Task: estimate the r2SCAN+rVV10 result for a C atom (in a molecule with no bond to the surface; bonded to 3 H and C) of intact adsorbed EtCOOH on α-cristobalite SiO2(101) with 4.9 single silanols per nm² (coverage 0.61 per nm²).
Answer: d(C–H) 1.09 angstrom, C–C bond length 1.52 angstrom and vertical position with respect to the top non-H surface atom prior to adsorption 1.5 angstrom